Calculated properties

Task: estimate the PET-MAD-S 1.6 (machine-learned potential) result for ordered MoSb₀.₅P₀.₅ (#187) (remark: without LO-TO splitting).
Answer: highest Γ-point phonon frequency 381 1/cm

Task: estimate the DFT (PBE) result for B1 lanthanum phosphide (remark: doubtful).
Answer: DOS within ~0.2 eV of E_F 0.082 states/eV per atom